DFT results

At the r2SCAN level, Eu₆NpO₁₂ (europium neptunium oxide) in R3̄, #148 shows a number of 5d electrons per europium atom in filled states of 1.1, a centroid of the occupied Eu 5d PDOS (E_VBM = 0) of -3.03 eV, a number of 4f electrons per europium atom in filled states of 6.2, a centroid of the occupied Eu 4f PDOS (E_VBM = 0) of -0.98 eV, a number of 6d electrons per neptunium atom in filled states of 1.6 and a centroid of the occupied Np 6d PDOS (E_VBM = 0) of -4.15 eV.